Calculations on the aqueous cleavage of the Si-Cl bond of Si(SiH3)3-Cl (a cluster model of silicon after a halogen's etch) by acid hydrolysis with H3O⁺ (3 further explicit waters, etchant at 1 mol/L, associative path) with LC-ωPBE-D3(BJ)/SMD//B3LYP-D4 (remark: this method missed its lab check; in ωB97M-V/SMD it lies below a neighboring minimum, so is no barrier from that side; probably too high, as the hydronium must stay beside the bond) yield a free energy of the Si–O bond-forming transition state TS1 relative to the isolated reactants at 25 °C of 63.6 kJ/mol.
With LC-ωPBE-D3(BJ)/SMD//B3LYP-D4, we obtain for the breaking of the silicon–oxygen bond of Si(OH)3–OB(OH)2, a molecular model of borosilicate glass, by solvent water (pure water, 3 explicit water molecules added, via the associative pathway) (remark: this method missed its lab check; in ωB97M-V/SMD it lies below a neighboring minimum, so is no barrier from that side) a free energy of the Si–O bond-forming transition state TS1 relative to the isolated reactants at 25 °C of 50.9 kJ/mol and a ΔG(isolated reactants → TS3) at 25 °C with Si-O bond breaking and H transfer in TS3 of 71.8 kJ/mol.
With r²SCAN-D4/SMD//B3LYP-D4, we obtain for the wet-etch step in which aqueous OH⁻ breaks the Ge-Si bond of the SiGe cluster model Ge(SiH3)2(OH)-SiH3 (reactants plus 3 explicit H2O, etchant conc. 1 M, direct non-adduct route) (remark: this method missed its lab check; no saddle was found, so a constrained structure stands in for it) a ΔG‡(TS1) from separated reactants for Ge–O formation, Ge–Si cleavage and H transfer at 25 °C of 90.1 kJ/mol.
Calculations on HO2⁻-driven oxidation in aqueous medium of the Si–Ge bond in a cluster mimicking SiGe beneath a native oxide film (Si(OSiH3)(GeH3)2-GeH3) (multistep oxidation in 1 M etchant with 3 extra explicit solvent waters) with LC-ωPBE-D3(BJ)/SMD//B3LYP-D4 (remark: this method missed its lab check; no saddle was found, so a constrained structure stands in for it; in ωB97M-V/SMD it lies below a neighboring minimum, so is no barrier from that side) yield a free energy of the Si–O bond-forming transition state TS1 relative to the isolated reactants at 25 °C of 27.5 kJ/mol.
Calculations on the aqueous-phase hydrolysis of the Ge-Si linkage by water in the GeH(SiH3)F-SiH3 cluster representing SiGe (pure water, 3 explicit water molecules added, via the associative pathway) with PBE0-D3(BJ)/SMD//B3LYP-D4 (remark: this method missed its lab check; no saddle was found, so a constrained structure stands in for it) yield a free energy of the Ge–O bond-forming transition state TS1 relative to the isolated reactants at 25 °C of 28.2 kJ/mol.
With r²SCAN-D4/SMD//B3LYP-D4, we obtain for the aqueous oxidation of the Si-Si bond of SiH2(OH)-SiH2PH2 (a cluster model of phosphorus-doped silicon) by H2O2 (multistep oxidation in 1 M etchant with 3 extra explicit solvent waters) (remark: this method missed its lab check; in ωB97M-V/SMD it lies below a neighboring minimum, so is no barrier from that side) a relative Gibbs energy of TS1 (Si-O bond forming and H transfer, 25 °C, separated reactants taken as zero) of 58.9 kJ/mol.
With LC-ωPBE-D3(BJ)/SMD//B3LYP-D4, we obtain for aqueous Si-Cl bond hydrolysis in the halogen-etched Si model cluster SiH2(SiH3)-Cl (pure water, 3 explicit water molecules added, via the associative pathway) (remark: this method missed its lab check; no saddle was found, so a constrained structure stands in for it) a free energy of the Si–O bond-forming transition state TS1 relative to the isolated reactants at 25 °C of 23.9 kJ/mol.
Calculations on aqueous Si–O scission in a SiF3-OSiH3 cluster used to model SiO2 (H2O as the attacking species, ethylenediamine as the promoter) (microsolvated by 3 extra waters, 1 mol/L etchant, associative route) with r²SCAN-D4/SMD//B3LYP-D4 (remark: this method missed its lab check; no saddle was found, so a constrained structure stands in for it; in ωB97M-V/SMD it lies below a neighboring minimum, so is no barrier from that side) yield a relative Gibbs energy of TS1 (Si-O bond forming and H transfer, 25 °C, separated reactants taken as zero) of 26.0 kJ/mol.
Calculations on the Ge–O bond-breaking reaction in acid hydrolysis of SiGe oxide with H3O⁺(aq), modeled by the Ge(OH)3-OSi(OH)3 cluster (microsolvated by 3 extra waters, 1 mol/L etchant, associative route) with ωB97M-V/C-PCM//B3LYP-D4 (remark: this method missed its lab check; in ωB97M-V/SMD it lies below a neighboring minimum, so is no barrier from that side; probably too high, as the hydronium must stay beside the bond) yield a free energy of the Ge–O bond-forming transition state TS1 relative to the isolated reactants at 25 °C of 45.9 kJ/mol, a ΔG‡(TS2, H transfer) measured from the separated reactants at 25 °C of 67.7 kJ/mol and a ΔG(isolated reactants → TS3) at 25 °C with Ge-O bond breaking and H transfer in TS3 of 72.7 kJ/mol.
With PBE0-D3(BJ)/SMD//B3LYP-D4, we obtain for the oxidation of the Si-Si bond in the silicon cluster model Si(SiH3)2F-SiH3 by H2O2 in aqueous solution (multistep oxidation in 1 M etchant with 3 extra explicit solvent waters) (remark: this method missed its lab check; in ωB97M-V/SMD it lies below a neighboring minimum, so is no barrier from that side) a relative Gibbs energy of TS1 (Si-O bond forming and H transfer, 25 °C, separated reactants taken as zero) of 43.8 kJ/mol.
Calculations on the Si-C bond-breaking step in wet etching of low-k SiCOH (modeled by the SiF3-CH3 cluster) by aqueous OH⁻ (microsolvated by 4 extra waters, 1 mol/L etchant, associative route) with DLPNO-CCSD(T)/CBS//B3LYP-D4 plus ωB97M-V/SMD solvation (remark: this method missed its lab check; in ωB97M-V/SMD it lies below a neighboring minimum, so is no barrier from that side) yield a relative Gibbs energy of TS1 (Si-O bond forming and H transfer, 25 °C, separated reactants taken as zero) of 33.9 kJ/mol.
Calculations on Ge–Ge bond scission in the Ge model cluster Ge(GeH3)2F–GeH3 by F⁻(aq) (microsolvated by 3 extra waters, 1 mol/L etchant, associative route) with PBE0-D3(BJ)/SMD//B3LYP-D4 (remark: this method missed its lab check; no saddle was found, so a constrained structure stands in for it; in ωB97M-V/SMD it lies below a neighboring minimum, so is no barrier from that side) yield a free energy of the Ge–F bond-forming transition state TS1 relative to the isolated reactants at 25 °C of 33.8 kJ/mol.
With LC-ωPBE-D3(BJ)/SMD//B3LYP-D4, we obtain for the aqueous cleavage of the Si-Si bond of SiH2-Si on an edge of a ten-atom cage cut from silicon and capped with H, as on a (100) face (a cluster model of silicon) by water (3 further explicit waters, in pure water, direct path with no adduct) (remark: this method missed its lab check; no saddle was found, so a constrained structure stands in for it) a Gibbs energy of the first transition state relative to the separated reactants (Si-O forms, Si-Si breaks and 2 H transfers, 25 °C) of 144.1 kJ/mol.
With PBE0-D3(BJ)/SMD//B3LYP-D4, we obtain for the aqueous oxidation of the Si-H bond of Si(OSiH3)(SiH3)2-H (a cluster model of silicon's native oxide) by HO2⁻ (multistep oxidation in 1 M etchant with 3 extra explicit solvent waters) (remark: this method missed its lab check; no saddle was found, so a constrained structure stands in for it) a free energy of the Si–O bond-forming transition state TS1 relative to the isolated reactants at 25 °C of 28.5 kJ/mol.
With r²SCAN-D4/SMD//B3LYP-D4, we obtain for the aqueous-phase hydrolysis of the Si-O linkage by water in the Si(OSiH3)(OH)2-OSiH3 cluster representing SiO2 (pure water, 3 explicit water molecules added, via the associative pathway) (remark: this method missed its lab check; in ωB97M-V/SMD it lies below a neighboring minimum, so is no barrier from that side) a free energy of the Si–O bond-forming transition state TS1 relative to the isolated reactants at 25 °C of 49.2 kJ/mol, a Gibbs free energy of TS2 (2 H transfers) relative to the separated reactants at 25 °C of 68.7 kJ/mol, a ΔG(TS3, H transfer) vs. separated reactants at 25 °C of 66.1 kJ/mol and a fourth transition-state free energy with respect to infinitely separated reactants (silicon–oxygen bond cleavage, 25 °C) of 74.9 kJ/mol.
With ωB97M-V/C-PCM//B3LYP-D4, we obtain for Si–H bond scission by HF(aq) in the Si(GeH3)2(SiH3)–H cluster model of SiGe (microsolvated by 3 extra waters, 1 mol/L etchant, associative route) (remark: this method missed its lab check; in ωB97M-V/SMD it lies below a neighboring minimum, so is no barrier from that side) a ΔG_TS1 vs. isolated reactants (Si–F bond making plus 2 H transfers, T = 25 °C) of 95.3 kJ/mol.
Calculations on the aqueous cleavage of the Si-O bond of SiH(SiH3)2-OH (a cluster model of silicon) by HF (3 further explicit waters, etchant at 1 mol/L, associative path) with ωB97M-V/SMD//B3LYP-D4 (remark: this method missed its lab check; in ωB97M-V/SMD it lies below a neighboring minimum, so is no barrier from that side) yield a ΔG_TS1 vs. isolated reactants (Si–F bond making plus 2 H transfers, T = 25 °C) of 55.5 kJ/mol and a Gibbs energy change from the separated reactants to transition state 2 (Si–O bond scission accompanied by 2 hydrogen transfers) at 25 °C of 58.9 kJ/mol.
With ωB97M-V/C-PCM//B3LYP-D4, we obtain for the aqueous cleavage of the Ge-Ge bond of GeH2(GeH3)-GeH3 (a cluster model of germanium) by F⁻ with NH4⁺ (adduct-free direct pathway, 1 M etchant as a preformed complex, 3 added explicit waters) (remark: this method missed its lab check; no saddle was found, so a constrained structure stands in for it) a Gibbs free energy of the first transition state (Ge-F bond formation and Ge-Ge bond cleavage) relative to the separated reactants at 25 °C of 148.0 kJ/mol and a free energy of the second transition state (formation of the Ge–O bond) relative to the isolated reactants at 25 °C of 149.2 kJ/mol.
With r²SCAN-D4/SMD//B3LYP-D4, we obtain for aqueous-phase Si–O bond scission by HF + H3O⁺ in the SiO2 model cluster SiF3-OSiF3 (extra explicit H2O: 3, etchant: 1 mol/L, preassociated, mechanism: associative) (remark: this method missed its lab check; in ωB97M-V/SMD it lies below a neighboring minimum, so is no barrier from that side) a relative Gibbs energy of TS1 (Si-F bond forming and H transfer, 25 °C, separated reactants taken as zero) of 26.4 kJ/mol and a fourth transition-state free energy with respect to infinitely separated reactants (silicon–oxygen bond cleavage, 25 °C) of 29.8 kJ/mol.
Calculations on the aqueous cleavage of the Si-Si bond of SiF-Si at a corner of a ten-atom cage cut from silicon and capped with H, as on a (111) face (a cluster model of silicon) by F⁻ (microsolvated by 3 extra waters, 1 mol/L etchant, associative route) with ωB97M-V/C-PCM//B3LYP-D4 (remark: this method missed its lab check; in ωB97M-V/SMD it lies below a neighboring minimum, so is no barrier from that side) yield a free energy of the Si–F bond-forming transition state TS1 relative to the isolated reactants at 25 °C of 35.6 kJ/mol.
With DLPNO-CCSD(T)/CBS//B3LYP-D4 plus ωB97M-V/SMD solvation, we obtain for the aqueous-phase hydrolysis of the Si-Ge linkage by water in the SiH2F-GeH3 cluster representing SiGe (pure water, 3 explicit water molecules added, via the associative pathway) (remark: this method missed its lab check; in ωB97M-V/SMD it lies below a neighboring minimum, so is no barrier from that side) a ΔG_TS1 vs. isolated reactants (Si–O bond making plus 2 H transfers, T = 25 °C) of 83.8 kJ/mol.
Calculations on aqueous-phase scission of the silicon–oxygen bond in Si(OH)2F-OSiH3 (a molecular model for SiO2) by H2O2 (whose oxygen–oxygen bond stays intact) (microsolvated by 3 extra waters, 1 mol/L etchant, associative route) with DLPNO-CCSD(T)/CBS//B3LYP-D4 plus ωB97M-V/SMD solvation (remark: this method missed its lab check; in ωB97M-V/SMD it lies below a neighboring minimum, so is no barrier from that side) yield a relative Gibbs energy of TS1 (Si-O bond forming and H transfer, 25 °C, separated reactants taken as zero) of 58.7 kJ/mol.
Calculations on the oxidative attack of aqueous H2O2 on the Si–C bond of the Si(OSiH3)3-CH3 cluster used to model a low-κ organosilicate (multistep oxidation in 1 M etchant with 3 extra explicit solvent waters) with ωB97M-V/SMD//B3LYP-D4 (remark: this method missed its lab check; in ωB97M-V/SMD it lies below a neighboring minimum, so is no barrier from that side) yield a ΔG_TS1 vs. isolated reactants (Si–O bond making plus 2 H transfers, T = 25 °C) of 104.2 kJ/mol.
With LC-ωPBE-D3(BJ)/SMD//B3LYP-D4, we obtain for the aqueous cleavage of the Si-H bond of SiH(GeH3)2-H (a cluster model of SiGe) by HF (3 further explicit waters, etchant at 1 mol/L, associative path) (remark: this method missed its lab check; in ωB97M-V/SMD it lies below a neighboring minimum, so is no barrier from that side) a ΔG_TS1 vs. isolated reactants (Si–F bond making plus 2 H transfers, T = 25 °C) of 75.4 kJ/mol.
With ωB97M-V/C-PCM//B3LYP-D4, we obtain for the aqueous-phase hydrolysis of the Si-Ge linkage by water in the Si(GeH3)2(OH)-GeH3 cluster representing SiGe (pure water, 3 explicit water molecules added, via the associative pathway) (remark: this method missed its lab check; in ωB97M-V/SMD it lies below a neighboring minimum, so is no barrier from that side) a relative Gibbs energy of TS1 (Si-O bond forming and H transfer, 25 °C, separated reactants taken as zero) of 85.1 kJ/mol and a G(TS4) − G(separated reactants) for H transfer at 25 °C of 70.1 kJ/mol.
With PBE0-D3(BJ)/SMD//B3LYP-D4, we obtain for NH4⁺-assisted cleavage by F⁻ of the Si–O bond in a SiF3-OSiH3 cluster representing SiO2 in water (extra explicit H2O: 3, etchant: 1 mol/L, preassociated, mechanism: associative) (remark: this method missed its lab check; no saddle was found, so a constrained structure stands in for it; in ωB97M-V/SMD it lies below a neighboring minimum, so is no barrier from that side) a free energy of the Si–F bond-forming transition state TS1 relative to the isolated reactants at 25 °C of 26.0 kJ/mol.
With ωB97M-V/C-PCM//B3LYP-D4, we obtain for the aqueous-phase reaction of OH⁻ with Si(SiH3)2F-SiH3 (Si cluster model) that breaks the Si-Si bond (microsolvated by 3 extra waters, 1 mol/L etchant, associative route) (remark: this method missed its lab check; in ωB97M-V/SMD it lies below a neighboring minimum, so is no barrier from that side) a relative Gibbs energy of TS1 (Si-O bond forming and H transfer, 25 °C, separated reactants taken as zero) of 14.5 kJ/mol.
With LC-ωPBE-D3(BJ)/SMD//B3LYP-D4, we obtain for aqueous Si-F bond hydrolysis in the halogen-etched Si model cluster Si(SiH3)3-F (pure water, 6 explicit water molecules added, via the associative pathway) (remark: this method missed its lab check; no saddle was found, so a constrained structure stands in for it) a free energy of the Si–O bond-forming transition state TS1 relative to the isolated reactants at 25 °C of 26.6 kJ/mol.
Calculations on the reaction of HF with the SiF2O(SiH2O) ring (a cluster representing strained SiO2) in water that breaks the Si–O bond of SiF2-O (microsolvated by 3 extra waters, 1 mol/L etchant, associative route) with ωB97M-V/C-PCM//B3LYP-D4 (remark: this method missed its lab check; no saddle was found, so a constrained structure stands in for it) yield a ΔG_TS1 vs. isolated reactants (Si–O bond making plus 2 H transfers, T = 25 °C) of 33.7 kJ/mol.
Calculations on Ge–O bond breaking by HCl(aq) in the oxide of SiGe modeled as a GeF3-OSiH3 cluster (extra explicit H2O: 3, etchant: 1 mol/L, preassociated, mechanism: associative) with LC-ωPBE-D3(BJ)/SMD//B3LYP-D4 (remark: this method missed its lab check; no saddle was found, so a constrained structure stands in for it; in ωB97M-V/SMD it lies below a neighboring minimum, so is no barrier from that side) yield a free energy of the Ge–Cl bond-forming transition state TS1 relative to the isolated reactants at 25 °C of 27.7 kJ/mol.
With ωB97M-V/C-PCM//B3LYP-D4, we obtain for the aqueous oxidation of the Si-H bond of Si-H at a corner of a ten-atom cage cut from silicon and capped with H, as on a (111) face (a cluster model of silicon) by H2O2 (multistep oxidation in 1 M etchant with 3 extra explicit solvent waters) (remark: this method missed its lab check; in ωB97M-V/SMD it lies below a neighboring minimum, so is no barrier from that side) a ΔG_TS1 vs. isolated reactants (Si–O bond making plus 2 H transfers, T = 25 °C) of 116.1 kJ/mol.
With ωB97M-V/C-PCM//B3LYP-D4, we obtain for the aqueous cleavage of the Si-H bond of Si(OSiH3)3-H (a cluster model of silicon's native oxide) by water (helped by H3PO4) (3 further explicit waters, etchant at 1 mol/L, associative path) (remark: this method missed its lab check; in ωB97M-V/SMD it lies below a neighboring minimum, so is no barrier from that side) a free energy of the Si–O bond-forming transition state TS1 relative to the isolated reactants at 25 °C of 70.7 kJ/mol.